First-principles data

- CH₃CH₂I adsorbed on Ru(0001) precovered with 1.3 hfac per nm², 1.59 nm² cell, hfac: hexafluoroacetylacetonate: r2SCAN+rVV10//rev-vdW-DF2 (remark: the same calculation in rev-vdW-DF2 missed its lab check on clean surfaces; the clean surface's cell may differ in width) change in adsorption energy from the clean surface (positive if weaker) -0.27 eV
- MoO2Br adsorbed on Si-terminated Mo3Si(110) precovered with 11.8 O per nm², 1.35 nm² cell: rev-vdW-DF2 (remark: this method missed its lab check on clean surfaces; the surface itself rearranges; the layer rearranges into a higher form than its reference, and a lower one may exist; the layer has a lower arrangement that the search missed; the clean surface was searched harder than the layer) change in adsorption energy from the clean surface (positive if weaker) 0.56 eV
- Rh(acac)(CO)₂ adsorbed on Rh(211) precovered with 4.5 Si per nm², 1.78 nm² cell, acac: acetylacetonate: rev-vdW-DF2 (remark: this method missed its lab check on clean surfaces; an adsorbed state may be short-lived) change in adsorption energy from the clean surface (positive if weaker) 0.54 eV
- Mo(CH₂CHCHCH₂)₃ on the (110) surface of molybdenum precovered with 11.4 hydrogen atoms per nm², slab cell with a surface area of 1.75 nm²: optB88-vdW//rev-vdW-DF2 (remark: the same calculation in rev-vdW-DF2 missed its lab check on clean surfaces; an adsorbed state may be short-lived) change in adsorption energy from the clean surface (positive if weaker) 3.38 eV